Computed values

We ran DFT (r2SCAN) on NbNi2 (No. 227) and found that its crystal density is 9.10 g/cm^3, its cohesive energy per atom is 5.44 eV atom⁻¹ and its DOS at the Fermi level is 0.632 per eV per atom. When AlNbO4 (No. 60) is calculated with DFT (r2SCAN), the crystal density is 5.07 g/cm^3, the formation energy with respect to competing phases is 17 meV/atom and the cohesive energy per atom is 6.64 eV atom⁻¹. When Na on Sr's site in Sr4Ti3O10 (I4/mmm) is calculated with r²SCAN, against HSE06's band edges, the donor level below the CBM is 2.78 eV, the energy separation between the deepest defect level and the nearest band edge is 0.58 eV and the dopant acceptor ionization energy EA − EV is 0.58 eV. We ran DFT (r2SCAN) on NiOs (No. 123) and found that its ΔEf is 0.24 eV atom⁻¹.